Computed values

compound & space group & case & functional & remark & result & measured \\
\hline
ZrSi6C5Ge2 & R3m & - & GGA-PBE & - & electronic density of states near the Fermi level (within about 0.4 eV) 0.224 states/eV per atom & - \\
hexagonal ordered W$_{0.5}$Mo$_{0.5}$O$_2$ & P$\bar{6}$m2, #187 & +2% equibiaxial strain in (0001), other strain components zero & HSEsol & - & theoretical direct gap E$_g$,dir 1.966 eV & - \\
tetragonal BaCrSb$_2$ & I4/mmm, #139 & - & SevenNet-l3i5 (machine-learned potential) & doubtful: it relaxed to a cell whose proportions differ from the given one's by over 8% & VRH shear modulus G 15.52 GPa; E$_{Hill}$ 40.36 GPa; Hill-averaged Poisson ratio 0.300; longitudinal sound speed in the polycrystalline material 3.052 km/s; transverse acoustic velocity v$_T$ in polycrystalline form 1.630 km/s; elastic Debye temperature θ$_D$ 173.0 K & - \\
hexagonal TaMo$_3$As$_4$ & P$\bar{6}$m2, #187 & +1% [0001] uniaxial strain & optB88-vdW & - & V/N 17 Å³ per atom & - \\
rock-salt LiBr & - & at a pressure of 10 GPa & GGA-PBEsol & - & lattice parameter along the a axis 5.036 angstrom; crystal density 4.516 g/cm³; mean NN distance 2.518 angstrom; shortest Li–neighbor distance in the first coordination shell 2.518 angstrom; largest Li–ligand distance in the first coordination shell 2.518 angstrom; volume change -19.33 % & LiBr (NaCl structure, Fm-3m) at ambient pressure: a = 5.49 Å (x-ray diffraction), density 3.464 g/cm³ \\
InAlPAs & R3m & -1.5% biaxial strain in the (0001) plane & r²SCAN & - & theoretical bandgap energy 1.1 eV & - \\
Rb2SnBrClI4 & I4mm & on the lattice of Cs2SnBrClI4 & r²SCAN & - & average electron effective mass 0.35 m_e & - \\
trigonal NbWSSe$_3$ & P3m1, #156 & -2% equibiaxial strain in (0001) & PBE+D3(BJ) & - & electronic density of states near the Fermi level (within about 0.2 eV) 0.501 states/eV per atom; energy relative to the unstrained structure 11.79 meV per atom; ⟨σ$_∥$⟩ (tension positive) -4.757 GPa & - \\